First-principles data

When RbAuTeSe$_2$ [#15] is calculated with PET-OMat-S+D3(BJ) (machine-learned potential) (remark: without LO-TO splitting), the highest zone-center phonon is 224 cm-1.

When Zr2Al3Ga [Fmmm] is calculated with MACE-MPA-0 (machine-learned potential) (remark: without LO-TO splitting), the highest zone-center phonon is 444 cm-1.

When VHg [#221] is calculated with MACE-MPA-0 (machine-learned potential) (remark: not the ground state; without LO-TO splitting), the highest zone-center phonon is 134 cm-1.

When SnCd$_3$S$_4$ [#6] is calculated with PET-OMat-S (machine-learned potential) (remark: without LO-TO splitting), the highest zone-center phonon is 285 cm-1.

When Zn$_4$SSe$_2$Te [#25] (at 4 GPa) is calculated with PBEsol (remark: without LO-TO splitting), the highest zone-center phonon is 327 cm-1.

We ran PBEsol on Ba$_2$PtCoSb$_2$ [#187] (remark: without LO-TO splitting) and found that its highest zone-center phonon is 200 cm-1.

We ran PBEsol on Mg$_5$HgS$_4$Te$_2$ [#156] (remark: without LO-TO splitting) and found that its highest zone-center phonon is 378 cm-1.

We ran SevenNet-l3i5 (machine-learned potential) on MgBe$_2$Zn$_3$Te$_6$ [#156] (remark: without LO-TO splitting) and found that its highest zone-center phonon is 390 cm-1.

We ran PET-OMat-S (machine-learned potential) on Fe3Co4Ga [P4/mmm] (remark: without LO-TO splitting) and found that its highest zone-center phonon is 294 cm-1.

We ran SevenNet-l3i5 (machine-learned potential) on Ta$_5$WNb$_6$ [#71] (remark: without LO-TO splitting) and found that its highest zone-center phonon is 198 cm-1.

When MnNi$_5$Cu$_6$ [#71] is calculated with SevenNet-0 (machine-learned potential) (remark: without LO-TO splitting), the highest zone-center phonon is 257 cm-1.

We ran PBEsol on HfCr$_6$P$_4$ [#187] (remark: without LO-TO splitting) and found that its highest zone-center phonon is 484 cm-1.

We ran HSE06 on Nb$_5$W$_4$Ta [#123] (remark: without LO-TO splitting) and found that its highest zone-center phonon is 265 cm-1.

We ran MACE-MPA-0 (machine-learned potential) on Cs3Na3As2 [P3m1] (remark: without LO-TO splitting) and found that its highest zone-center phonon is 194 cm-1.

When Sc$_2$BC$_2$ [#139] (under biaxial strain of +1.5% in the (001) plane, other dimensions fixed) is calculated with MACE-MPA-0 (machine-learned potential) (remark: without LO-TO splitting), the highest zone-center phonon is 1326 cm-1.

When CsIF [#139] is calculated with WC (remark: without LO-TO splitting), the highest zone-center phonon is 272 cm-1.